Calculated properties

compound  symmetry  case  theory  remark  result
InP  F-43m  90° Shockley partial, Burgers vector 1/6⟨112⟩, line along ⟨110⟩, glide plane (111), core structure: glide set, with the single-period reconstruction, dipole array with cores 20 Å apart  dielectric-dependent r²SCAN hybrid on r²SCAN geometries  the same calculation in r2SCAN missed its lab check  core energy relative to the lowest-energy core structure in r2SCAN, average of the In and P cores 0.030 eV/Å
zinc-blende BP  F-43m  interstitial Cl  DD-RSH-CAM  -  nearest-neighbour distance dNN of Cl (neighbour: B), charge +1 1.71 Å; nearest-neighbour distance dNN of Cl (neighbour: B), charge 0 1.71 Å; nearest-neighbour distance dNN of Cl (neighbour: B), charge -1 1.76 Å
antiferrodistortive strontium titanium trioxide  -  vacancy–H defect pair (Vac_Sr–H_i), q = 0, S = 1/2, approximately C1 symmetry  DD-PBE0 on HSE06 geometries  this charge is never the stable one; some of the distortion may be the host's own  total hydrogen spin population 0.00 electrons; total oxygen spin population 1.08 electrons; total strontium spin population -0.01 electrons; total titanium spin population -0.07 electrons
orthorhombic Hf0.5Zr0.5O2(100) on amorphous SiO2  -  O atom (bonded to 2 Zr at 2.06 to 2.23 Å and 2 Hf at 2.26 to 2.35 Å; 2.2 Å from the defect's centre; 2.4 Å into the orthorhombic Hf0.5Zr0.5O2 from the interface) at an O vacancy (charge +1; spin moment 1 μB; 3.0 Å into the orthorhombic Hf0.5Zr0.5O2 from the interface) in a stack  PBEsol ΔSCF on HSE06 geometries  atoms' shifts narrowly missed their lab check; one small model of the interface; the alloy is an ordered stand-in; the mean of any spin-split line  core-level O 1s binding-energy shift (relative to the mean line inside the orthorhombic Hf0.5Zr0.5O2 without the defect) 0.37 eV
the gas-phase reaction Li(NEtMe) → Li + NEtMe  -  -  a collision-limit estimate on r²SCAN-D4//PBE0-D3(BJ)  not checked against measurements  upper limit of log10 k∞ (k∞ in s⁻¹) at 200 °C -7.7; upper limit of log10 k∞ (k∞ in s⁻¹) at 300 °C -3.5; upper limit of log10 k∞ (k∞ in s⁻¹) at 400 °C -0.6
amorphous SiO2 surface with an OH density of 4.1 nm⁻²  -  reaction O-H* + SiH4 → O-SiH3* + H2 (first ligand exchange), A = 1.45 nm² per surface cell  rev-vdW-DF2//r²SCAN+rVV10  not checked against measurements; one patch of a glass that a learned potential made  precursor-state adsorption energy before reaction (negative = bound) -0.31 eV; energy change on going from the separated reactants to the separated products -0.82 eV; reaction energy at the most stable site found, from separated reactants to separated products -0.96 eV; ΔE_rxn from the separated reactants to the adsorbed products, prior to desorption -0.86 eV; desorption energy of the gaseous product 0.04 eV
amorphous Si3N4 with 4.3 NH2 and 4.3 NH per nm², carrying the product of N-H* + Ru(EtCp)(dmpd) → N-Ru(EtCp)* + Hdmpd  -  reaction Ru(EtCp)* + H2 → RuH* + EtCpH, 1.16 nm² cell  ωB97M-V//r²SCAN+rVV10  not checked against measurements; a lower path may exist; its edge-sharing tetrahedra may be unusually reactive; one patch of a glass that a learned potential made; the precursor's own reaction is doubtful; the reference surface relaxed to a lower form; the slab has a lower form; the surface rearranged as it relaxed  transition-state energy referenced to the reactants at infinite separation 0.78 eV
the gas-phase dissociation HfI(NMe2)2⁻ → Hf(NMe2)2⁻ + I  -  -  ωB97M-V//ωB97X-D3(BJ)  not checked against measurements; includes a large, rough spin-orbit shift  0 K dissociation energy 4.21 eV
amorphous form of InGaZnO4  -  O atom (bonded to 2 In, 1 Ga and 1 Zn at 1.85 to 2.32 Å), pristine structure from quench run 8  r²SCAN with semicore states  such values missed their lab check; a learned potential made the glass  oxygen-17 quadrupolar coupling C_Q 2.75 MHz
reaction TaCl5(g) + 3/2 Si3H8(g) → TaSi2(s) + 5/2 SiCl2(g) + 6 H2(g)  -  -  rev-vdW-DF2  this method missed its lab check, putting depositions too far uphill  ZPE-uncorrected reaction energy (electronic energies only) 1.43 eV; free energy of reaction, ΔGr, at 200 °C and a partial pressure of 1 bar for each gas -2.19 eV; free energy of reaction, ΔGr, at 300 °C and a partial pressure of 1 bar for each gas -2.86 eV; free energy of reaction, ΔGr, at 400 °C and a partial pressure of 1 bar for each gas -3.54 eV
gaseous PO2Br⁻  -  doublet, anion of: bromodioxophosphorus  ωB97X-D3(BJ)  -  ZPE 0.224 eV
reaction Ru(Me-amd)(CO)* → Ru(Me-amd)* + CO* on Ru(10-15)  -  Me-amd: N,N'-dimethylacetamidinate  harmonic transition-state theory on rev-vdW-DF2  this method missed its lab check on barriers  log10 of the forward rate constant in s⁻¹ at 200 °C 11.4; log10 of the forward rate constant in s⁻¹ at 300 °C 11.6; log10 of the forward rate constant in s⁻¹ at 400 °C 11.8; log10 of the backward rate constant in site⁻¹ s⁻¹ at 300 °C and unit coverages 10.5
isolated slab with 6 metal-atom layers built from bulk ferroelectric Pca21 HfO2 in the (001) orientation  -  polar axis [001], coverage of 3 H2O per 26 Å² on each face, with 1 H⁺ per 26 Å² shifted from the positive face to the negative face  r²SCAN+rVV10  not checked against measurements; some molecules are loosely bound and turn easily; sensitive to the arrangement of H; the k-mesh can miss a band edge  ionisation energy of the positively polarised face 6.38 eV; ionization energy of the negative polar surface 5.26 eV
the gas-phase ion-pair formation e⁻ + TaF2Cl3 → TaF2Cl2⁺ + Cl⁻ + e⁻  -  -  CCSD(T)//ωB97X-D3(BJ)  not checked against measurements  thermochemical threshold at 0 K 7.84 eV
one W atom on free-standing pristine monolayer 1T-HfS2  -  at the transition state for passing through  r²SCAN+rVV10  -  deformation energy, E_def, of the 2D sheet 4.80 eV
Ru adatom on free-standing monolayer 2H-MoTe2  -  -  r²SCAN+rVV10  the same atoms are lower as another defect; not checked against measurements  E_f^0 referenced to hcp ruthenium 3.96 eV
F⁻-induced Si–C bond scission in Si(OSiH3)3–CH3 (low-k SiCOH cluster model) in aqueous solution  -  1 M etchant, 3 more waters treated explicitly, associative channel  DLPNO-CCSD(T)/CBS//B3LYP-D4 plus ωB97M-V/SMD solvation  this method missed its lab check; B3LYP-D4 and ωB97M-V disagree, so the saddle may be misplaced  Gibbs free energy barrier at 25 °C (largest rise from the reactants or any preceding minimum) 202.9 kJ mol⁻¹; lg(k/s⁻¹) per bond from Eyring theory at 25 °C and c(etchant) = 1 mol/L -22.8
a free-standing (010) film of 5 cation layers cut from β (C2/m) Ga2O3  -  indexed on a 12.2 × 3.0 × 5.8 Å cell, bare  r²SCAN+rVV10  not checked against measurements; it may have no barrier to the lower form; only metastable  mean cation–anion bond length in cation layer 1 (numbered from the higher-vacuum-level side) 1.834 Å; mean cation–anion bond length in cation layer 2 (numbered from the higher-vacuum-level side) 1.890 Å; mean cation–anion bond length in cation layer 3 (numbered from the higher-vacuum-level side) 1.936 Å; mean cation–anion bond length in cation layer 4 (numbered from the higher-vacuum-level side) 1.935 Å; mean cation–anion bond length in cation layer 5 (numbered from the higher-vacuum-level side) 1.833 Å
zinc-blende Ge0.5Si0.5  F-43m  substitutional Zr on the Si site (Zr_Si), RTA at 300 K, ordered configuration, 1×10²⁰ cm⁻³ neutral defects, Zr displaced from the lattice site on relaxation  HSE06 (partly with r²SCAN force constants) + T-matrix and Boltzmann transport  the same calculation in r2SCAN missed its lab check; from a small supercell, whose images affect the defect strongly; the real, disordered material conducts heat much less well  frequency below which phonons contribute 50% of κL 1.2 THz; phonon mean free path ℓ at which the normalised accumulated κ is 50% 1000 nm
Ga dangling bond (backed by two As and one O) with added H near the interface of Al2O3 on Ga-terminated GaAs(001)  -  0.5 Å deep in GaAs, measured from interface 2, its cation-terminated (001) bottom face adjoining Al2O3  HSE  one site in one model; a lower structure may be missing; not checked against measurements  H binding energy at fixed charge state q = 0 (free-atom reference, positive = bound) 3.22 eV; binding energy relative to an isolated H atom (positive if bound) with the Fermi level at the valence band maximum of GaAs 2.36 eV; binding energy relative to an isolated H atom with the Fermi level at midgap of GaAs (positive = bound) 2.98 eV; energy released on binding a free H atom with the Fermi level at the bottom of the GaAs conduction band 3.02 eV
Ge-substituted Pca2₁ ZrO2, 6.25% of cation sites  -  single-domain (001) epitaxial film at -3% in-plane biaxial strain, single Zr30Ge2O64 SQS, 1 ∥ long axis, 3 ∥ polarization defined relative to the fluorite phase  r²SCAN+rVV10  not checked against measurements  C11 435 GPa; C22 380 GPa; C33 421 GPa; C23 156 GPa; C13 135 GPa; C12 199 GPa
gas-phase reaction between IrCl3 and SiH2 yielding the insertion product Ir(SiH2Cl)Cl2  -  -  PBE0-D3(BJ)//ωB97X-D3(BJ)  the same calculation in ωB97M-V missed its lab check on transition metals' reaction enthalpies; strong spin-orbit coupling is left out  ΔrH(298 K) -420.8 kJ mol⁻¹
one Xe atom on free-standing graphene with a ten-atom hole (two fused rings) whose 8 rim atoms each carry one H  -  -  r²SCAN+rVV10  r2SCAN+rVV10 missed its lab check on the few such cases measured  relative energy of the membrane-crossing TS (free gas + sheet = 0) 0.73 eV; physisorption binding energy Eb (negative for a bound state) -0.185 eV; penetration barrier relative to the physisorption minimum 0.91 eV
AcOH adsorbed on the bare AlN(10-10) surface  -  adsorbed without dissociation, 1.08/nm²  r²SCAN+rVV10  at best metastable, as a reacted form is lower in r2SCAN+rVV10  deformation energy of the substrate 0.64 eV; deformation energy of the adsorbate 2.74 eV; ΔE_int of the deformed adsorbate and slab -5.67 eV; non-local van der Waals contribution to the adsorption energy -0.31 eV